First-principles data

When NaAlAsH (P63mc) is calculated with HSE06, the ρ is 2.789 g/cm³, the average nearest-neighbor distance is 2.056 angstrom, the lattice parameter a is 3.986 angstrom, the lattice parameter c is 10.90 angstrom and the mean distance d_avg of the 3 nearest atoms from the As site is 2.449 angstrom.
When SbTiZn (P4/nmm) is calculated with PET-OMat-S (machine-learned potential), the formation energy from the elements is -0.15 eV atom⁻¹.
We ran AM05 on Zn4TaNbN6 (Cm) and found that its CBM effective mass is 0.72 mₑ.
We ran r2SCAN on HfTa₂ (P6/mmm) and found that its cell volume per atom is 19.7 Å³/atom.
We ran PBEsol on FeGe₂Mo₅ (P4̄m2) and found that its cell volume per atom is 14.3 Å³/atom.
When BeCdSe₂ (I4̄2d) is calculated with PET-OMAD-S (machine-learned potential), the cell volume per atom is 21.7 Å³/atom.
We ran r2SCAN on C₄Si₃Ti (R3m) and found that its formation energy from the elements is -0.29 eV atom⁻¹.
When W3Ge4Si2 (C222) is calculated with PET-MAD-S 1.6 (machine-learned potential), the formation energy from the elements is 0.06 eV atom⁻¹.
We ran TM on In₂SeY₂ (R3̄m) and found that its cell volume per atom is 25.1 Å³/atom.
We ran HSE06+D3(BJ) on Ga₅InSe₃Te₃ (Cm) (-2% uniaxial strain along [010]) and found that its calculated E_g^dir is 1.747 eV, its strain energy is 2.603 meV/atom and its uniaxial normal stress (compression negative) is -1.589 GPa.
We ran PBEsol+DMFT on CoFeSiTi (F4̄3m) and found that its maximum PM-phase persistent d-shell moment is 0.498 Bohr magnetons, its max. d-shell μ_inst is 1.691 Bohr magnetons and its QP mass enhancement is 1.771.
When CaCu₂GeS₂Te₂ (Fmm2) is calculated with SevenNet-l3i5 (machine-learned potential), the cell volume per atom is 25.0 Å³/atom.
We ran HSE06 on In3Al2P2As3 (Imm2) (remark: without LO-TO splitting) and found that its maximum zone-center phonon frequency (no LO-TO splitting) is 401 cm-1.
We ran HSE06 on CsKO₂Pd (C2/m) and found that its calculated E_g^dir is 3.335 eV.
When Bi₃Cd₄Cs (P4/mmm) is calculated with HSE06, the bulk elastic modulus is 20 GPa.
When CuAg3 (P-6m2) is calculated with PBEsol (remark: without LO-TO splitting), the maximum zone-center phonon frequency (no LO-TO splitting) is 209 cm-1.
We ran HSE06 on Li₃NbS₃Te (R3m) (-2% biaxial strain in the (0001) plane) and found that its calculated E_g^dir is 3.347 eV.
When Ga2AlBSb4 (P3m1) is calculated with r²SCAN+SOC, the density of states within about 0.2 eV of the Fermi energy is 0.026 states/eV per atom.
We ran MEAM (force field) on CoTi₃ (Immm) (remark: doubtful: it relaxed to a cell whose proportions differ from the given one's by over 8%) and found that its softest optical mode frequency at q = 0 (negative if unstable) is 123.1 cm-1.
We ran PET-OMat-S (machine-learned potential) on AlIn2GaS2Se4 (P1) and found that its shear sound speed (polycrystalline) is 1.841 km s⁻¹ and its θ_D from the mean sound velocity is 200.8 K.
We ran HSE06 on Ca₄ClIN₂ (R3̄m) (remark: without LO-TO splitting) and found that its maximum zone-center phonon frequency (no LO-TO splitting) is 496 cm-1.
When LaMoO4 (C2/c) is calculated with vdW-DF2, the net magnetic moment μ is 0.16 μB per atom.
We ran PBEsol on Cs2SnCl4I2 (I4/mmm) (remark: doubtful) and found that its total (electronic + ionic) dielectric constant is 8.2.
When Cu₃TiZn₄ (P4/mmm) is calculated with HSE06, the density of states within about 0.2 eV of the Fermi energy is 0.459 states/eV per atom.